formula; space group; method; elastic constant C44 [GPa]; Poisson's ratio (Hill average); longitudinal speed of sound in a polycrystal [km/s]; transverse speed of sound in a polycrystal [km/s]; elastic Debye temperature [K]
Be4CdTe5; I-4m2; GFN1-xTB (tight binding); 45.11; 0.272; 4.849; 2.716; 313.5